- platinum (111) surface, bare before adsorption, with 15.0 × 10¹⁴ O atoms/cm² adsorbed, lateral cell area of 0.80 nm²: r2SCAN+rVV10 (remark: a rebuilt layer, which a real surface needn't reach; from a provisional projection; r2SCAN+rVV10's magnetism here may be an artefact) pre-modification mean ICOHP of the Pt-Pt back bonds that survive, at surface Pt that becomes bonded to 1 added O -1.06 eV, mean ICOHP of the intact Pt–Pt back bonds after modification, for surface Pt bonded to 1 added O -0.96 eV
- gaseous P(NMe2)3, name: tris(dimethylamino)phosphine: binary-encounter-Bethe (BEB) theory on Hartree-Fock orbitals with an ωB97M-V threshold (remark: not checked against measurements) electron-impact TICS at 50 eV 24.7 Å², electron-impact TICS at 70 eV 26.3 Å², electron-impact TICS at 100 eV 25.7 Å², electron-impact TICS at 200 eV 20.4 Å², electron-impact TICS at 500 eV 12.0 Å², electron-impact TICS at 1000 eV 7.24 Å²
- GaEt3 adsorbed on Mo(110), with half a layer of O in threefold hollows (2×1), coverage 0.89 × 10¹⁴ cm⁻², molecular state: rev-vdW-DF2 (remark: at best metastable, as a reacted form is lower in r2SCAN+rVV10) shortest adsorbate–surface Ga–O distance 2.24 Å
- clean GaAs (110) facet, reaction Al(CH3)3(g) → Al(CH3)2* + CH3* (dissociative adsorption; Al(CH3)2 goes to the Ga atom and CH3 to the As atom) at two top atoms that surface each other across a trough (bare Ga and bare As), 1.35 nm² slab cell: r2SCAN+rVV10 zero-point vibrational contribution to the activation energy out of the adsorbed precursor state -0.03 eV, zero-point energy correction to the transition-state energy relative to the separated reactants 0.01 eV, ZPE(adsorbed state before reaction) − ZPE(separated reactants) 0.04 eV, change in the product's energy relative to the separated reactants on including ZPE 0.05 eV
- amorphous indium gallium zinc oxide with an atomic ratio of In:Ga:Zn = 1:2:1, Ga atom (bonded to 4 O and 1 H; to 5 O without the defect; 1.86 Å from the defect) at interstitial H (charge -1; as H on metal; nearest metals Zn at 1.7 Å, Ga at 1.9 Å, Zn at 2.6 Å, Ga at 2.9 Å and In at 3.0 Å): DFT-r2SCAN (remark: not checked against measurements; a learned potential made the glass; usually not the lowest form at this charge; includes a lasting rearrangement of the glass; without the cell's charged background, about 0.2 eV higher per unit of positive charge; with the core hole its sign may differ) initial-state ΔBE(Ga 1s) vs. the Ga mean in the defect-free film -0.41 eV, initial-state contribution to the Ga 1s binding energy shift, referenced to the same atom with no defect present -0.13 eV
- CHF3 adsorbed on Si(100)-(2×1), with one F on each dimer atom, coverage 0.85 per nm², intact: ωB97M-V//r2SCAN+rVV10 (remark: not checked against measurements) E_slab+ads − E_slab − E_ads,free -0.33 eV
- cleavage of the BCl₂–SiCl₃ bond in gas-phase B(SiCl₃)Cl₂: CCSD(T)//ωB97X-D3(BJ) (remark: not checked against measurements) BDE at 0 K 3.77 eV
- Si-N cleavage in SiH₃-NHSiH₃ (cluster model of H-rich nitride or polysilazane, etchant: HF₂⁻, solvent: water), with 3 extra explicit water molecules and 1 M etchant, via an associative route: ωB97M-V/SMD//B3LYP-D4 (remark: this method missed its lab check; no saddle was found, so a constrained structure stands in for it) ΔG of TS2 vs. separated reactants (Si–N cleavage, 25 °C) 3.0 kJ/mol
- splitting of the Zn(OH)(H₂O)₂-OIn(OH)₂(H₂O) cluster at its Zn-O linkage by HF₂⁻ in aqueous medium (model for IGZO, ITO and other In, Ga, Zn or Sn oxides), 1 M etchant, 3 more waters treated explicitly, bond from the metal to the incoming group forms first: ωB97M-V/C-PCM//B3LYP-D4 (remark: this method missed its lab check; the metal has fewer neighbors than in many solids, so may react far more easily than its film; the metal may hold too few waters; ωB97M-V's barriers on metals are below measured ones; forms with a further bridge, which can be much lower, were left out) ΔG‡ at 25 °C (maximum rise in G from the reactants or any prior minimum) 35.6 kJ/mol, log10 k (Eyring, per bond, k in s⁻¹, 25 °C, 1 M etchant) 6.6
- Ni(CH2CHCH)Cp adsorbed on Ni-terminated δ-Ni2Si(100) (axes b < a < c): rev-vdW-DF2 C–H bond distance in the adsorbate 1.16 Å
- ion-pair production in the gas phase (e + GeF(OH) → GeF⁺ + OH⁻ + e): ωB97M-V//ωB97X-D3(BJ) (remark: not checked against measurements) reaction threshold energy from thermochemistry at 0 K 10.32 eV
- second intermediate along the reaction coordinate for Ga–O cleavage by HF₂⁻ in water (Ga₂O₃ modeled as a GaF₂(H₂O)-OGa(OH)₂(H₂O) cluster), 3 further explicit waters, etchant at 1 mol/L, a path on which the metal first binds the new group; at this point: with the bond whole and a new group other than water on the metal: ωB97M-V/SMD//B3LYP-D4 Wiberg bond order between the central Ga and the leaving O 0.39, IAO atomic charge at the Ga centre 1.36 e, partial charge on the leaving oxygen from intrinsic atomic orbital analysis -0.83 e
- gas-phase reaction CH2CHCHO → CH2CHCO + H: a collision-limit estimate on ωB97M-V//PBE0-D3(BJ) with Lindemann falloff (remark: not checked against measurements) log k upper limit (base 10, k in s⁻¹) at 300 °C and 100 Pa N₂ -16.5
- silicon carbide in No. 186, P_Si at the Si core of the basal-plane 90° Shockley partial dislocation, 4H polytype, Burgers vector 1/3⟨1-100⟩, line along ⟨11-20⟩, glide plane (0001), core structure: glide set, with the double-period reconstruction, one defect per 12.3 Å of line: DFT-r2SCAN (remark: this method missed its lab check in Si) defect–dislocation interaction energy, attraction counted as positive, Fermi energy 0.48 eV above the valence band edge 0.75 eV, defect–dislocation interaction energy, attraction counted as positive, Fermi energy 2.4 eV above the valence band edge 0.83 eV
- LiNbO3 in R3c, LiNbO3-type structure, in biaxial tension in (10-10), equal strains in the plane, free along its normal: HSE06 on r2SCAN geometries (remark: on a coarse k-mesh that may miss the band edges) bandgap at the r2SCAN peak stress 4.88 eV
- gaseous MoMe5, name: pentamethylmolybdenum: CCSD(T)//ωB97X-D3(BJ) (remark: not checked against measurements) vertical IE 7.11 eV, AIE (cation rearranges) 6.70 eV, adiabatic electron affinity 1.19 eV, first VDE of the corresponding monoanion 2.31 eV
- initially clean AlN(101̄0) after adsorption of 13.0 F atoms per nm², lateral cell area of 0.93 nm²: RPBE//r2SCAN+rVV10 (remark: a rebuilt layer, which a real surface needn't reach; not fully relaxed) modification-induced vacuum level shift, measured against the potential deep inside the slab 1.89 eV
- SiBrCl₃(ads) → SiBrCl₂(ads) + Cl(ads) on Si-terminated TaSi₂(101̄2): r2SCAN+rVV10//rev-vdW-DF2 (remark: the same calculation in rev-vdW-DF2 missed its lab check) intrinsic activation energy of the surface step, from the adsorbed reactant 0.54 eV, transition-state energy referenced to the vapour-phase reactant 0.09 eV
- IGZO in No. 10, Mg_Zn-Ga_Zn associate, Ga and Zn ordered in rows, charge +1, atom: Ga with 5 O at 1.86 to 2.25 Å, part of the defect: PBEsol ΔSCF on r2SCAN geometries (remark: such values missed their lab check, which had only other elements) Ga 2p binding energy shift with respect to the pristine bulk 0.59 eV
- HfO₂(001) (monoclinic, hydroxylated, bridging OH at 7.6 nm⁻²), surface Hf atom (bonded to 6 O, and to O of the adsorbate; 1.0 Å below the adsorbate-free surface's top heavy atom) beside reacted acetylacetone (enol) (split into C5H7O2 (on Hf) and H (on O)), θ = 0.95 nm⁻²: r2SCAN ΔSCF on r2SCAN+rVV10 geometries (remark: its lab check passed, but had no case like this; its calibration, in a metal, may not carry over; other products may be lower; less sure for a transition metal in a compound) Hf 4f7/2 binding energy (referenced to the vacuum level of the adsorbate-free surface, calibrated to one measured line) 21.71 eV
- tetragonal (P4mm) PbZr₀.₅Ti₀.₅O₃(001) sandwiched between NbO₂-terminated SrNbO₃(001) electrodes under short-circuit conditions, 17 cation planes thick, ending in PbO, ordered alloy, cubic perovskite SrNbO3 strained to fit the film, abrupt single-domain model: r2SCAN+rVV10 (remark: not checked against measurements; sensitive to spin; carriers spilled into the film in r2SCAN+rVV10, so barriers and fields reflect a pinned band edge, not the interface) electric displacement field at the center of the film 79.8 μC/cm²
- 2H-WS2 in P63/mmc, Ba on W's site: r2SCAN+rVV10 with HSE06 band edges (remark: a further charge may be stable) lowest thermodynamically stable charge state -2 e
- titanium segregated at the Mo(110)∥Si-terminated 3C-SiC(111) coincidence interface, Γ = 1/0.84 atoms/nm², 6:5 interface supercell, twisted by 19.5°, SiC lattice strained 2.3% and 0.2%: RPBE (remark: the same calculation in r2SCAN missed its lab check; an idealized interface, with no sites tried inside the SiC) Rice-Wang change in work of separation per solute atom, solute on the Mo fracture surface (negative if embrittling) 0.03 eV
- polar orthorhombic (Pca2_1) Hf₀.₅Zr₀.₅O₂, Gd on 3.12% of cation sites, Sc on 3.12% of cation sites, compensating O vacancies on 1.56% of O sites, 0 GPa, Hf₁₅Zr₁₅GdScO₆₃ quasirandom supercell, single configuration, single domain, 1-axis on the long axis, 3-axis on the polarization vector as defined from cubic fluorite: r2SCAN+rVV10 (remark: not checked against measurements) stiffness coefficient C44 87 GPa, stiffness coefficient C55 84 GPa, stiffness coefficient C66 119 GPa